DFT (r2SCAN) predicts that vanadium substituting for Si in beta-SiC has a Bader charge of the V atom in charge state +1 of 1.71 e. DFT (r2SCAN) predicts that vanadium substituting for Ga in ZnInGaO4 in R3m, no. 160 has a Bader charge of the V atom in charge state +2 of 2.33 e, a Bader charge of the V atom in charge state +1 of 2.16 e and a Bader charge of the V atom in charge state 0 of 1.91 e.